{"formula": "tetragonal (P42/nmc) ZrO2 co-doped with 3.12 at.% Ca and 6.25 at.% Nb (cation basis)", "case": "σ = 0, single SQS configuration, Zr29Nb2CaO64", "xc": "r²SCAN+rVV10", "remark": "this method missed its lab check", "energy difference from the polar Pca2_1 phase, E − E(Pca2_1) [meV per formula unit]": 16.2}
{"formula": "cation-anion co-doped m-Hf0.5Zr0.5O2 (P21/c), Sc on 3.12% of cation sites, F on 1.56% of anion sites", "case": "σ = 0, single SQS configuration, Zr16Hf15ScO63F", "xc": "LDA", "remark": "not checked against measurements", "energy difference from the polar Pca2_1 phase, E − E(Pca2_1) [meV per formula unit]": -42.9}
{"formula": "tetragonal (P42/nmc) Hf0.5Zr0.5O2 co-doped with 6.25 at.% Al and 6.25 at.% P (cation basis)", "case": "σ = 0, single SQS configuration, Hf14Zr14Al2P2O64", "xc": "r²SCAN+rVV10", "remark": "this method missed its lab check; the tetragonal cell is distorted, and is tetragonal only on average", "energy difference from the polar Pca2_1 phase, E − E(Pca2_1) [meV per formula unit]": -99.8}
{"formula": "non-polar orthorhombic (Pbcn) ZrO2 with S on 3.12% of the anion sites", "case": "stress-free, Zr32O62S2 cell", "xc": "GGA-PBEsol", "remark": "not checked against measurements", "energy difference from the polar Pca2_1 phase, E − E(Pca2_1) [meV per formula unit]": 77.7}
{"formula": "antipolar o-HfO2 (Pbca) with 9.38% of cation sites occupied by Sc and 9.38% by V", "case": "σ = 0, single SQS configuration, Hf26Sc3V3O64", "xc": "r²SCAN+rVV10", "remark": "not checked against measurements", "energy difference from the polar Pca2_1 phase, E − E(Pca2_1) [meV per formula unit]": 5.8}
{"formula": "Sr-doped, O-deficient tetragonal Hf0.75Zr0.25O2 (P42/nmc) with Sr on 3.12% of cation sites and compensating vacancies on 1.56% of O sites", "case": "σ = 0, single SQS configuration, Hf23Zr8SrO63", "xc": "r²SCAN+rVV10", "remark": "this method missed its lab check; the tetragonal cell is distorted, and is tetragonal only on average", "energy difference from the polar Pca2_1 phase, E − E(Pca2_1) [meV per formula unit]": 32.5}
{"formula": "m-HfO2 in P21/c with Se replacing anions on 3.12% of anion sites", "case": "relaxed lattice, Hf32O62Se2 simulation cell", "xc": "HSE06 on r²SCAN+rVV10 geometries", "remark": "not checked against measurements", "energy difference from the polar Pca2_1 phase, E − E(Pca2_1) [meV per formula unit]": -76.7}
{"formula": "antipolar o-HfO2 (Pbca) with 6.25% of cation sites occupied by Ba and 12.5% by Nb", "case": "σ = 0, single SQS configuration, Hf26Nb4Ba2O64", "xc": "HSE06 on r²SCAN+rVV10 geometries", "remark": "not checked against measurements", "energy difference from the polar Pca2_1 phase, E − E(Pca2_1) [meV per formula unit]": -15.6}
{"formula": "antipolar orthorhombic (Pbca) HfO2 with Si on 3.12% of the cation sites and Ce on 3.12% of the cation sites", "case": "stress-free, one quasi-random Hf30SiCeO64 cell", "xc": "r²SCAN+rVV10", "remark": "not checked against measurements", "energy difference from the polar Pca2_1 phase, E − E(Pca2_1) [meV per formula unit]": -4.2}
{"formula": "N,F-codoped monoclinic ZrO2 (P21/c) with N on 1.56% and F on 1.56% of anion sites", "case": "relaxed lattice, Zr32O62NF simulation cell", "xc": "r²SCAN", "remark": "not checked against measurements", "energy difference from the polar Pca2_1 phase, E − E(Pca2_1) [meV per formula unit]": -52.4}
{"formula": "P21/c monoclinic phase of ZrO2 with Si dopants on 3.12% of cation sites and Sn co-dopants on 3.12%", "case": "σ = 0, single SQS configuration, Zr30SiSnO64", "xc": "GGA-PBEsol", "remark": "not checked against measurements", "energy difference from the polar Pca2_1 phase, E − E(Pca2_1) [meV per formula unit]": -44.7}
{"formula": "antipolar o-HfO2 (Pbca) with 6.25% of cation sites occupied by Al and 6.25% by V", "case": "σ = 0, single SQS configuration, Hf28Al2V2O64", "xc": "LDA", "remark": "not checked against measurements", "energy difference from the polar Pca2_1 phase, E − E(Pca2_1) [meV per formula unit]": 0.7}
{"formula": "monoclinic Hf0.5Zr0.5O2 of space group P21/c doped with La (6.25% of cation sites) and Ce (3.12% of cation sites), compensated by vacancies on 1.56% of O sites", "case": "σ = 0, single SQS configuration, Zr15Hf14La2CeO63", "xc": "r²SCAN", "remark": "not checked against measurements", "energy difference from the polar Pca2_1 phase, E − E(Pca2_1) [meV per formula unit]": -22.0}
{"formula": "antipolar orthorhombic (Pbca) Hf0.5Zr0.5O2 with Mg on 3.12% of the cation sites and Ta on 6.25% of the cation sites", "case": "stress-free, one quasi-random Zr15Hf14Ta2MgO64 cell", "xc": "r²SCAN", "remark": "not checked against measurements", "energy difference from the polar Pca2_1 phase, E − E(Pca2_1) [meV per formula unit]": -12.2}
{"formula": "monoclinic (P21/c) HfO2 with Y on 12.5% of the cation sites and compensating vacancies on 3.12% of the O sites, with the dopants filling adjacent cation planes in turn, normal to the polar phase's b axis", "case": "stress-free, Hf28Y4O62 cell", "xc": "HSE06 on r²SCAN+rVV10 geometries", "remark": "not checked against measurements", "energy difference from the polar Pca2_1 phase, E − E(Pca2_1) [meV per formula unit]": -36.8}
{"formula": "antipolar orthorhombic (Pbca) HfO2 with S on 3.12% of the anion sites", "case": "relaxed lattice, Hf32O62S2 simulation cell", "xc": "GGA-PBEsol", "remark": "not checked against measurements", "energy difference from the polar Pca2_1 phase, E − E(Pca2_1) [meV per formula unit]": -23.6}
{"formula": "antipolar orthorhombic (Pbca) ZrO2 with Al on 12.5% of the cation sites and compensating vacancies on 3.12% of the O sites, with the dopants filling adjacent cation planes in turn, normal to the polar phase's a axis", "case": "stress-free, Zr28Al4O62 cell", "xc": "r²SCAN+rVV10", "remark": "not checked against measurements; the polar phase is strongly distorted", "energy difference from the polar Pca2_1 phase, E − E(Pca2_1) [meV per formula unit]": 11.7}
{"formula": "cation-anion co-doped m-ZrO2 (P21/c), V on 6.25% of cation sites, N on 3.12% of anion sites", "case": "σ = 0, single SQS configuration, Zr30V2O62N2", "xc": "LDA", "remark": "not checked against measurements", "energy difference from the polar Pca2_1 phase, E − E(Pca2_1) [meV per formula unit]": -43.7}
{"formula": "monoclinic (P21/c) ZrO2 with S on 6.25% of the anion sites", "case": "stress-free, Zr32O60S4 cell", "xc": "LDA", "remark": "not checked against measurements", "energy difference from the polar Pca2_1 phase, E − E(Pca2_1) [meV per formula unit]": -60.5}
{"formula": "non-polar orthorhombic Hf0.75Zr0.25O2 (space group Pbcn) doped with 6.25 cat.% Gd and charge-balanced by oxygen vacancies on 1.56% of oxygen sites", "case": "σ = 0, single SQS configuration, Hf23Zr7Gd2O63", "xc": "r²SCAN", "remark": "not checked against measurements", "energy difference from the polar Pca2_1 phase, E − E(Pca2_1) [meV per formula unit]": 67.5}
{"formula": "non-polar orthorhombic (Pbcn) HfO2 with La on 6.25% of the cation sites, compensating vacancies on 1.56% of the O sites and uncompensated vacancies on 3.12% of the O sites", "case": "σ = 0, single SQS configuration, Hf30La2O61", "xc": "r²SCAN+rVV10", "remark": "not checked against measurements; an electronic state is unsure", "energy difference from the polar Pca2_1 phase, E − E(Pca2_1) [meV per formula unit]": 80.3}
{"formula": "tetragonal (P42/nmc) ZrO2 co-doped with 3.12 at.% Zn and 3.12 at.% Mo (cation basis)", "case": "σ = 0, single SQS configuration, Zr30ZnMoO64", "xc": "HSE06 on r²SCAN+rVV10 geometries", "remark": "the same calculation in r2SCAN+rVV10 missed its lab check", "energy difference from the polar Pca2_1 phase, E − E(Pca2_1) [meV per formula unit]": 7.9}
{"formula": "antipolar orthorhombic Pbca Hf0.5Zr0.5O2 with a potassium cation fraction of 6.25% and a compensating oxygen-vacancy concentration of 4.69% of O sites", "case": "σ = 0, single SQS configuration, Hf15Zr15K2O61", "xc": "r²SCAN+rVV10", "remark": "not checked against measurements; a more distorted form of the stress-free polar phase is lower", "energy difference from the polar Pca2_1 phase, E − E(Pca2_1) [meV per formula unit]": -27.6}
{"formula": "P21/c monoclinic phase of HfO2 with Ca dopants on 6.25% of cation sites and W co-dopants on 6.25%", "case": "σ = 0, single SQS configuration, Hf28Ca2W2O64", "xc": "r²SCAN", "remark": "not checked against measurements", "energy difference from the polar Pca2_1 phase, E − E(Pca2_1) [meV per formula unit]": -48.4}
{"formula": "non-polar orthorhombic (Pbcn) Hf0.5Zr0.5O2 with Ca on 3.12% of the cation sites and Ta on 6.25% of the cation sites", "case": "stress-free, one quasi-random Zr15Hf14Ta2CaO64 cell", "xc": "r²SCAN", "remark": "not checked against measurements", "energy difference from the polar Pca2_1 phase, E − E(Pca2_1) [meV per formula unit]": 40.5}
{"formula": "tetragonal (P42/nmc) Hf0.5Zr0.5O2 with Ho on 12.5% of the cation sites and compensating vacancies on 3.12% of the O sites", "case": "stress-free, one quasi-random Hf14Zr14Ho4O62 cell", "xc": "r²SCAN", "remark": "the same calculation in r2SCAN+rVV10 missed its lab check", "energy difference from the polar Pca2_1 phase, E − E(Pca2_1) [meV per formula unit]": -8.4}
{"formula": "cation-anion co-doped m-ZrO2 (P21/c), V on 3.12% of cation sites, N on 1.56% of anion sites", "case": "σ = 0, single SQS configuration, Zr31VO63N", "xc": "LDA", "remark": "not checked against measurements", "energy difference from the polar Pca2_1 phase, E − E(Pca2_1) [meV per formula unit]": -40.2}
{"formula": "tetragonal (P42/nmc) ZrO2 with Ca on 6.25% of the cation sites and Ta on 12.5% of the cation sites", "case": "stress-free, one quasi-random Zr26Ta4Ca2O64 cell", "xc": "r²SCAN+rVV10", "remark": "this method missed its lab check", "energy difference from the polar Pca2_1 phase, E − E(Pca2_1) [meV per formula unit]": 20.7}
{"formula": "P21/c monoclinic phase of HfO2 with Ba dopants on 3.12% of cation sites and Nb co-dopants on 6.25%", "case": "σ = 0, single SQS configuration, Hf29Nb2BaO64", "xc": "HSE06 on r²SCAN+rVV10 geometries", "remark": "not checked against measurements", "energy difference from the polar Pca2_1 phase, E − E(Pca2_1) [meV per formula unit]": -58.5}
{"formula": "monoclinic P21/c Hf0.75Zr0.25O2 with 6.25% cation-site Ga doping and 1.56% of O sites vacant for charge compensation", "case": "σ = 0, single SQS configuration, Hf23Zr7Ga2O63", "xc": "r²SCAN+rVV10", "remark": "not checked against measurements", "energy difference from the polar Pca2_1 phase, E − E(Pca2_1) [meV per formula unit]": -38.8}
{"formula": "tetragonal (P42/nmc) ZrO2 co-doped with 6.25 at.% Sr and 12.5 at.% Nb (cation basis)", "case": "σ = 0, single SQS configuration, Zr26Nb4Sr2O64", "xc": "r²SCAN+rVV10", "remark": "this method missed its lab check; the tetragonal cell is distorted, and is tetragonal only on average", "energy difference from the polar Pca2_1 phase, E − E(Pca2_1) [meV per formula unit]": 4.5}
{"formula": "centrosymmetric orthorhombic (Pbcn) HfO2 with Ca dopants on 3.12% and W dopants on 3.12% of the metal sites", "case": "σ = 0, single SQS configuration, Hf30CaWO64", "xc": "HSE06 on r²SCAN+rVV10 geometries", "remark": "not checked against measurements", "energy difference from the polar Pca2_1 phase, E − E(Pca2_1) [meV per formula unit]": -14.8}